rhombohedral Ru5Ni in No. 155, (10-10) surface plane, 6.6 Å thick film by r²SCAN -> surface energy 3.31 J m⁻²
In2SnS in I-42d by PET-OMat-S (machine-learned potential) -> G_VRH 14.61 GPa, E_Hill 38.51 GPa, elastic stiffness c11 46.15 GPa, elastic stiffness c12 30.51 GPa, elastic stiffness c13 28.52 GPa, elastic stiffness c33 49.31 GPa
monoclinic Co5Pt3Ge4 in No. 6 by PBEsol+DMFT -> largest lasting magnetic moment of any d shell in the paramagnetic regime 0.807 μ_B, largest instantaneous d-electron local moment 1.553 μ_B, QP mass enhancement 2.144
monoclinic Na2Li3RuO4 in No. 5 by SevenNet-0 (machine-learned potential) -> ΔHf -1.40 eV atom⁻¹
tetragonal Zn2SnSe4 in No. 121, neutral Sn vacancy, pure-element reservoirs, 35-atom supercell by HSE -> E_form 2.53 eV
tetragonal ZrGaSe in No. 129, (100) surface plane, 5.5 Å thick film by LDA (remark: doubtful: it includes the strain energy of another functional's geometry) -> surface energy 1.61 J m⁻²
Ga4AlSb5 in Cm, neutral Ga vacancy (site 3 of 4), 30-atom cell by r²SCAN -> total magnetization of the cell 1 μ_B, maximum spin magnetic moment on a single atom 0.120 μ_B
monoclinic Nb3ReSe8 in No. 8 by rVV10 -> cell volume per atom 22.2 Å³/atom
ZrTaC2 in R-3m, neutral B interstitial, 32-atom cell, from the pure elements by PET-OMAD-S (machine-learned potential) -> E_form 2.59 eV
orthorhombic CsPSSe2 in No. 71, (110) surface plane, 22.7 Å thick film by HISS -> computed bandgap 2.89 eV
Zn2GeSiN4 in Pm, neutral N-on-Zn antisite (4-fold site), 32-atom cell, from the pure elements by optB88-vdW (remark: doubtful: it includes the strain energy of another functional's geometry) -> E_form 4.89 eV
Mg2Cd3S2Se3 in Cm, (010) surface, 6.3 Å film by r²SCAN -> surface energy 0.50 J m⁻²